Calculated properties

When alpha-beryllium monoxide (-1% equibiaxial strain in (10-10)) is calculated with DFT-r2SCAN (remark: without LO-TO splitting), the highest-frequency Γ mode without LO–TO splitting is 900 1/cm. When unstrained BeO (bromellite, P63mc) is measured, the highest zone-centre phonon is 1097 cm⁻¹ (Raman).